{"formula": "SiMgOxNy glass (Si:Mg = 90:10, O:N = 65:35)", "xc": "r2SCAN", "remark": "a learned potential made the glass", "static dielectric constant": 5.73}
{"formula": "Ta0.5Ti0.43Nb0.07O2.285 glass", "xc": "r2SCAN with HSE06's shift", "remark": "a learned potential made the glass", "theoretical Tauc gap [eV]": 4.30, "refractive index at 633 nm": 2.211}
{"formula": "amorphous Si76La24 oxynitride with 25% N", "xc": "r2SCAN", "remark": "a learned potential made the glass", "static dielectric constant": 10.9}
{"formula": "Ga10Ge11.5S62.5Sb16 glass", "xc": "r2SCAN+D3", "remark": "a learned potential made the glass", "formation energy [eV/atom]": -0.371}
{"formula": "amorphous Si62Al38 oxide", "xc": "r2SCAN+rVV10", "remark": "a learned potential made the glass", "density [g/cm³]": 2.330, "Young's modulus [GPa]": 74.2, "mean coordination of the cations": 4.06, "mean bond length [Å]": 1.673, "formation energy [eV/atom]": -3.01}
{"formula": "amorphous Hf59Ti24Ta17 oxide", "xc": "r2SCAN+rVV10", "remark": "a learned potential made the glass", "density [g/cm³]": 7.995, "Young's modulus [GPa]": 137, "mean coordination of the cations": 6.28, "mean bond length [Å]": 2.054, "formation energy [eV/atom]": -3.49}
{"formula": "As22Ge29Te49 glass", "xc": "r2SCAN with HSE06's shift", "remark": "a learned potential made the glass", "refractive index at 1550 nm": 4.377}
{"formula": "Ga15Ge20S45Si20 glass", "xc": "a learned potential", "density [g/cm³]": 2.980, "number density [atoms/nm³]": 39.86, "mean coordination": 3.183}
{"formula": "Si0.66La0.34O1.83 glass", "xc": "r2SCAN with HSE06's shift", "remark": "a learned potential made the glass", "refractive index at 633 nm": 1.701}
{"formula": "amorphous Si54Al24La22 oxynitride with 20% N", "xc": "HSE06", "remark": "a learned potential made the glass", "theoretical gap with tail states [eV]": 4.63}
{"formula": "Ga7Ge9S84 glass", "xc": "a learned potential", "density [g/cm³]": 2.319, "number density [atoms/nm³]": 36.42, "mean coordination": 2.337}
{"formula": "SiCaOxNy glass (Si:Ca = 63:37, O:N = 73:27)", "xc": "r2SCAN", "remark": "a learned potential made the glass", "static dielectric constant": 9.14}